Within PBEsol on HSE06 geometries, Zr on Al's site in α-Al2O3 (R-3c) (charge 0, spin 1/2, about C1 symmetry, nucleus: Al with 6 O at 1.83 to 1.98 Å, 3.64 Å from the atom with the most spin) is found to have a ²⁷Al CQ of -3.03 MHz and an integrated spin magnetization in the atom's Voronoi volume of 0.005 electrons.
Within PBEsol on HSE06 geometries, the B_Al–V_Al center in Al1 N1 (charge -2, spin 1/2, about C1 symmetry, nucleus: Al with 4 N at 1.88 to 1.90 Å, 4.65 Å from the atom with the most spin) is found to have a ²⁷Al CQ of 2.14 MHz and an integrated spin magnetization in the atom's Voronoi volume of 0.003 electrons.